- BiIn₃Te₂ (I4/mmm): r²SCAN+rVV10 net spin moment 0.00 μB per atom
- (100)-oriented LaIrO₄ surface (P2₁/c): r2SCAN ΔE_H* (r2SCAN) -1.63 eV
- HfV2O7 (Pa-3): r²SCAN+U calculated smallest valence-to-conduction band separation at the same k-point 3.11 eV
- HfMoBe4 (F-43m): r2SCAN net spin moment 0.23 μB per atom
- Nd₂PtGe₃ (Pmm2): r2SCAN shear modulus μ 50 GPa, E-modulus 128 GPa
- CoRu2B2 (P4/mbm), (111) surface: r2SCAN E_vac − E_F 5.03 eV
- Cu₂ZnSnTeSe₃ (P1): r²SCAN+rVV10 shear modulus μ 26 GPa, E-modulus 68 GPa
- Ca₇Ti₈SnTe₈O₄₈ (P312): r²SCANh formation enthalpy -2.38 eV/atom
- Ta5N6 (P63/mcm): r2SCAN net spin moment 0.00 μB per atom
- Rb2Se2 (P-62m): r2SCAN net spin moment 0.00 μB per atom
- LiInSe2 (Pna21): G0W0@r²SCAN (with r²SCAN's spin-orbit coupling added) calculated direct QP gap (G₀W₀+SOC) 3.06 eV, calculated E_g,dir − E_g (G0W0+SOC) 0.00 eV
- PdGa₅ (I4/mcm): PBEsol compression modulus 87 GPa
- rock-salt nickel monoxide, native O interstitial (Oᵢ): r²SCAN+U binding energy (BE) of one additional O atom -1.94 eV, volume occupied by a single inserted O atom 11.5 Å3, net cell magnetic moment change ΔM for one added O atom 0.00 μB, magnitude of the volume change on inserting one O atom 11.49 Å3
- AlGeTe (R3̄m): r2SCAN calculated electronic band gap 0.94 eV
- beta-Ga2O3 (C2/m), interstitial P: the study of a defect (r²SCAN, against HSE06's band edges) defect formation energy for a midgap Fermi level, minimized over the allowed atomic chemical potentials 0.96 eV, formation energy of the interstitial with the Fermi level at midgap, referenced to the pure element 0.31 eV
- Dy₂InTe (P6₃/mmc): r2SCAN (remark: 4f levels left out) calculated electronic band gap 0.00 eV
- Pd3Ga7 (Im-3m): r2SCAN shear modulus μ 48 GPa, E-modulus 125 GPa
- BaSrGdBiO6 (P-1): r²SCAN+rVV10 (remark: the magnetic order is undecided) net spin moment 0.00 μB per atom
- baddeleyite-type scandium oxyfluoride: r²SCAN+rVV10 calculated electronic band gap 5.04 eV
- iridium pernitride (P2₁/c), interstitial H (Hᵢ): a hydrogen-like model (on r²SCAN's band mass) (remark: a hydrogen-like estimate) donor ionisation energy (E_C − E_D) 0.07 eV, min(E_T − E_V, E_C − E_T) for the deepest defect level 0.07 eV
- Ag₂MgSiS₄ (I4̄2m): HSE06 calculated electronic band gap 2.62 eV
- silver hexafluoroarsenate(V) (R3̄), (202̄5) slab: r²SCAN+rVV10 (remark: a learned potential puts a cut that couldn't be used 0.35 J/m² lower) semilocal electron affinity χ = E_vac − E_C 4.48 eV, ionization potential (semilocal DFT) 7.26 eV
- GdB₂O₄(OH) (P2₁): r2SCAN compression modulus 114 GPa
- Ti₃Ge (I4̄), ISPIN = 1: r2SCAN ρ 5.37 g/cc, cohesion energy 4.97 eV/atom, Fermi-level density of states 0.993 per eV per atom
- SrGa₂O(BO₃)₂ (R3̄c): r2SCAN net spin moment 0.00 μB per atom
- (101̄1)-oriented NaCd₄As₃ surface (R3̄m): r2SCAN surface energy per unit area 0.46 J m-2
- (113)-oriented Sc₃PtGe₃ surface (C2/m): r2SCAN surface energy per unit area 1.27 J m-2
- BiAuO₂ (C2/c): r2SCAN ε_∞ 6.44, min ω_opt(Γ) 48 cm-1, ω_max(Γ) with LO–TO splitting 636 cm-1
- (010)-oriented Hg₂ZnTe₃ surface (Cc): r²SCAN+rVV10 (remark: about 0.3 eV less on a face of like energy) semilocal electron affinity χ = E_vac − E_C 4.74 eV, ionization potential (semilocal DFT) 5.05 eV
- HfNi4Au (F-43m), (110) surface, no spin: r2SCAN surface energy per unit area 2.42 J m-2
- RaAl₂O₄ (P6₃22): r²SCAN+rVV10 shear modulus μ 49 GPa, E-modulus 125 GPa
- BaMg₂O₃ (C2/m): r2SCAN compression modulus 73 GPa